First-principles data

1. α-cristobalite SiO2(101) with a surface chlorine density of 4.9 nm⁻², etch step (*O)SiCl3 + HCl(g) + H2O(g) → *OH + H2O(g) + SiCl4(g) (HCl breaking the last Si-O back bond, with H2O as the proton's relay; once the site has reacted with 2 HCl), 1.63 nm² cell: HSE06-D3(BJ)//r²SCAN+rVV10 (remark: r2SCAN+rVV10 missed its lab check on barriers) E(TS) − E(adsorbed reactants) 1.64 eV, transition-state energy relative to the separated reactants 1.01 eV, reverse activation energy relative to the adsorbed products 1.72 eV, overall energy barrier (largest increase from any state to a subsequent one, including desorption) 1.64 eV